DFT results

formula  symmetry  case  method  remark  result
rhombohedral CdSiN2  R-3m  -  r²SCAN  -  volume 15.6 Å³/atom
orthorhombic Sc2Ga3N5  Imm2  fixed Sc2Al3N5 cell  r²SCAN  -  lowest optical phonon at the zone centre (negative if imaginary) 120.1 cm⁻¹; mean electronic relative permittivity 5.845; long-wavelength refractive index (mean over directions) 2.417
rhombohedral Co3NiSi4  R3  -  LDA  -  volume 10.5 Å³/atom
tetragonal La2O2Te  I4/mmm  -  r²SCAN  without LO-TO splitting  top optical phonon 416 cm-1